Compound & System & Method & Remark & Stable defect charge at E$_F$ − E$_V$ = 0, with E$_V$ that of Si [e] & Stable charge state with the Fermi level at the conduction band minimum of Si [e] \\
\hline
H_i in the interfacial region of SiO$_2$ on Si(110) & 7.7 Å into the Si from interface 1, bonded to 2 Si at charge +1, bonded to 1 Si at charge -1 & r2SCAN & one site in one model; shallow levels aren't counted & 1 & -1 \\
near-interface dangling-bond defect on a Si atom bonded to three other Si atoms, in HfO$_2$/SiO$_2$ on (001) silicon & 0.7 Å into the Si from interface 4, the lower (001) face of Si against SiO2 & TASK & one site in one model; shallow levels aren't counted & 0.00 & -1 \\
regular Si-Si bond with added H near the interface of Si4O5N2 on Si(001) & 1.0 Å into the Si from interface 1 & HISS & one site in one model; shallow levels aren't counted; the passivant doesn't stay bonded at the defect; the defect moves or rebonds away from this site & 1 & 0.00 \\
interstitial H near the interface of Si3N4 on Si(001) & 0.3 Å into the Si from interface 2, bonded to 1 N at charge +1, bonded to 1 N at charge -1 & HSE06 & one site in one model; shallow levels aren't counted; the H stays a proton, with its electrons on the stack's own atoms & 1 & 0.00 \\